Simulation summary

- amorphous InGaZnO4, 11 O atoms (those within 4 Å of the defect) at interstitial H (charge -1; as H on metal; nearest metals Zn at 1.7 Å, In at 1.9 Å, Zn at 2.6 Å, Zn at 3.4 Å and Ga at 3.4 Å): r2SCAN meta-GGA (remark: not checked against measurements; a learned potential made the glass; usually not the lowest form at this charge; without the cell's charged background, about 0.2 eV higher per unit of positive charge) average initial-state O 1s core-level binding energy shift relative to the same atoms in the defect-free structure 0.05 eV
- the gas-phase dissociative ionization e⁻ + PdBr → Pd⁺ + Br + 2 e⁻: r2SCAN-D4//ωB97X-D3(BJ) (remark: not checked against measurements; includes a large, rough spin-orbit shift) thermodynamic threshold energy at 0 K 11.13 eV
- MoO2Br2 + SiH2I2 → MoO2BrI + SiH2BrI (gas-phase ligand exchange): ωB97M-V//ωB97X-D3(BJ) (remark: not checked against measurements) heat of reaction ΔH at 298 K -5.3 kJ/mol, ΔG of reaction at 100 °C and 1 bar -9.6 kJ/mol, ΔG of reaction at 200 °C and 1 bar -10.7 kJ/mol, ΔG of reaction at 300 °C and 1 bar -11.9 kJ/mol, ΔG of reaction at 400 °C and 1 bar -13.0 kJ/mol
- gaseous MoCl2(NCMe)2, name: bis(acetonitrile)dichloromolybdenum: binary-encounter-Bethe (BEB) theory on Hartree-Fock orbitals with an ωB97M-V threshold (remark: not checked against measurements; Hartree-Fock's electronic state may differ from DFT's) 8 eV total electron ionisation (EI) cross-section 0.185 Å², 10 eV total electron ionisation (EI) cross-section 0.646 Å², 12 eV total electron ionisation (EI) cross-section 2.36 Å², 15 eV total electron ionisation (EI) cross-section 5.53 Å², 20 eV total electron ionisation (EI) cross-section 10.7 Å², 30 eV total electron ionisation (EI) cross-section 18.1 Å²
- RuO4 on Ru(0001) with 11.8 preadsorbed H atoms per nm², A = 1.02 nm²: r2SCAN+rVV10//rev-vdW-DF2 (remark: the same calculation in rev-vdW-DF2 missed its lab check on clean surfaces; it may split as it lands; an adsorbed state may be short-lived; a ligand has nearly left the adsorbed molecule) weakening of adsorption relative to the clean surface (positive if weaker) 1.32 eV
- Al2O3 film on the In-terminated InAs(001) substrate, mean line of the regular In atoms inside the InAs in a stack: PBEsol ΔSCF on HSE06 geometries (remark: one small model of the interface) In 3d binding energy measured from the InAs valence-band maximum minus that of gaseous InCl3 measured from the vacuum level -9.03 eV
- amorphous HfO2 with 6.7 OH per 100 Å² of surface, reaction PH3 → PH2* + H*, 1.19 nm² slab cell, gas phase at 10 Pa: transition-state theory on r2SCAN+rVV10 (remark: this method missed its lab check on sticking probabilities; a lower path may exist; one patch of a glass that a learned potential made; other bonds change too; the product can fall back, so it assumes a further step that takes 1 s; with estimated vibrations) base-10 logarithm of the per-site net rate in s⁻¹ at 150 °C, assuming no competing reactions -26.6, base-10 logarithm of the per-site net rate in s⁻¹ at 250 °C, assuming no competing reactions -23.8, base-10 logarithm of the per-site net rate in s⁻¹ at 350 °C, assuming no competing reactions -21.9, base-10 logarithm of the per-site net rate in s⁻¹ at 450 °C, assuming no competing reactions -20.4
- [Cu(C4H4NO2)(H2O)] species in an aqueous medium, linear, singlet, ligand bound by 1 amide N; ligand, in any protonation state: succinimidate: B3LYP-D4/C-PCM with 12 explicit outer waters mean bond length from Cu to the ligand's amide N 1.884 Å, ⟨r(Cu–OH2)⟩ 1.909 Å, number of H-bonds donated by the solute to the outer waters 2, hydrogen-bond number NHB (donor: outer waters, acceptor: solute) 4
- formation of the TiF3⁺/H⁻ ion pair in electron collisions with free TiHF3 molecules: B2GP-PLYP-D3(BJ)//ωB97X-D3(BJ) (remark: not checked against measurements) thermodynamic threshold energy at 0 K 11.15 eV
- bare (110) face of RuAl, I atom (bonded to Ti, and to 2 Ru of the surface; one of 3 alike) of intact adsorbed TiI4, at a coverage of 1.00/nm²: RPBE ΔSCF on r2SCAN+rVV10 geometries (remark: not checked against measurements; partly dissociated, with a bond stretched by over 18%; at best metastable, as a reacted form is lower) core-level I 3d5/2 binding-energy shift (relative to I bonded to Ti in gaseous titanium tetraiodide, after adding the adsorbate-free surface's work function) -1.49 eV
- lone Fe atom on free-standing trigonal-prismatic (1H) monolayer MoS2 with two O replacing the stacked S pair of one column, at the highest point of the minimum-energy path through the sheet: r2SCAN+rVV10 distance of closest approach between Fe and S atoms 2.34 Å, E_def(sheet) 6.43 eV
- (116) symmetric tilt boundary with tilt axis [1-10] in C11b WSi2: r2SCAN + Landauer transport (remark: this method missed its lab check on pure metals' clean boundaries; sensitive to the cell, as the crystal has few channels; may not be converged) specific resistance (resistance × area) 3.44 fΩ m², ⟨R⟩, average electron reflection probability 34.5 %, Landauer conductance per unit cross-sectional area 0.1001 ×10¹⁵ S/m²
- clean (010) surface of orthorhombic NiSi (Pnma, b < a and b < c), reaction SiMe3(NMe2) → C5H14NSi* + H* (by C-H scission; SiMe3(NMe2) = (dimethylamino)trimethylsilane), supercell area of 1.13 nm²: r2SCAN+rVV10 (remark: this method missed its lab check on barriers; the slab has a lower form) activation barrier from the adsorbed state 1.02 eV, apparent barrier (transition state vs. separated reactants) -0.52 eV
- CH3CC adsorbed on Ru/Si-terminated CsCl-type RuSi(110): rev-vdW-DF2 net adsorbate charge (Bader partitioning of the electron density) -1.05 e, adsorption-induced work function shift Δφ for a surface area of 0.97 nm² per adsorbate -0.53 eV, highest harmonic vibrational frequency of the adsorbate 3008 cm-1
- the reaction cyclo[C(C)CCHCHCH]* → CCHCHCHCC* on Ir(211): RPBE//rev-vdW-DF2 (remark: not checked against measurements) reaction energy with each species adsorbed separately 0.21 eV
- [Ru(C5H8NO4)(OH)(H2O)3]⁺ dissolved in water, octahedral, doublet, ligand bound by 1 amine N and 1 carboxyl O, protonated at carboxyl O; ligand, in any protonation state: L-glutamate: ωB97M-V/SMD//B3LYP-D4 with no outer waters HOMO energy -9.084 eV, LUMO energy (may be a diffuse state) -0.411 eV, Gibbs energy of solvation in a continuum solvent -389.7 kJ/mol, dipole moment in the center-of-mass frame 15.81 D
- Mo3Si (Pm-3n), interstitial F, most stable site, F taken from F2 gas: RPBE on rescaled r2SCAN geometries (remark: not checked against measurements) solution energy without ZPE correction 2.39 eV, ZPE-corrected solution energy (ZPE from r2SCAN) 2.44 eV
- clean Si0.25Ge0.75(001)-2×1, band of the Si-Si stretch of SiH3 bonded to Si (mixed with the motion of the slab's own bonds; one mode per cell) at the reacting site after the step SiH4(g) → SiH3* + H* (at the two atoms of one dimer (bare Si and bare Si)), simulation cell of 2.5 nm²: rev-vdW-DF2 (remark: the product may have lower forms) average bond length for the stretching mode 2.342 Å
- HfN (Fm-3m), one F atom captured by the Hf monovacancy, F with 3 Hf and 4 N neighbors, incl. Hf vacancy formation, μ_F from HF with H2 as product, μ_Hf from pure Hf: r2SCAN meta-GGA (remark: not checked against measurements) solution energy without ZPE correction 2.64 eV, heat of solution with zero-point correction 2.60 eV
- CH2-adsorbed α-cristobalite SiO2 (101) surface, 4.9 single silanol groups/nm², coverage 0.61 per nm², reacted: CH3 (with H from the surface, on O): RPBE-D3//r2SCAN+rVV10 (remark: the same calculation in r2SCAN+rVV10 missed its lab check; other products may be lower) energy of reactive adsorption from the gas phase, negative for exothermic adsorption -3.81 eV
- CH2CCHC(a) → CHCCHC(a) + H(a) on IrAl(110)-Al/Ir: rev-vdW-DF2 C–H distance in the transition state, breaking bond 1.49 Å, absolute value of the transition-state imaginary frequency, frozen slab 817 cm-1, q_ads(TS), net Bader charge -1.22 e, ZPE correction to Ea,fwd -0.17 eV
- phosphosilicate glass (P/Si molar ratio 0.125, simulated as Si32P4O74), reaction Si-O + HCl → Si-Cl + H-O of one molecule with one Si-O bond, minimum over the sampled bonds of this type: r2SCAN on r2SCAN+rVV10 geometries (remark: the same calculation in r2SCAN+rVV10 missed its lab check on reaction energies; the glass is a bond-switching model) ΔEr with respect to the isolated gas molecule and the empty glass host (exothermic if < 0) -0.02 eV
- Ni2GeP (Pbcm), r2SCAN-relaxed structure, c < b < a: LAK (ρ₀λ)_a, constant mean free path 12.7 ×10⁻¹⁶ Ω m², ρ₀λ product along b (constant mean free path approximation) 9.58 ×10⁻¹⁶ Ω m², (ρ₀λ)_c, constant mean free path 9.49 ×10⁻¹⁶ Ω m², constant-mean-free-path ρλ (harmonic mean over the three principal axes) 10.4 ×10⁻¹⁶ Ω m²
- reaction NH3* + I* → NH2* + HI* on the Al/Co-terminated CoAl(110) surface: harmonic transition-state theory on rev-vdW-DF2 (remark: this method missed its lab check on barriers) common logarithm of the rate constant of the forward reaction in s⁻¹ per site, at 200 °C and unit coverages -7.0, common logarithm of the rate constant of the forward reaction in s⁻¹ per site, at 300 °C and unit coverages -3.7, common logarithm of the rate constant of the forward reaction in s⁻¹ per site, at 400 °C and unit coverages -1.4, log10 of the reverse rate coefficient in s⁻¹ per surface site at 300 °C, for unit coverages of the reacting species 11.3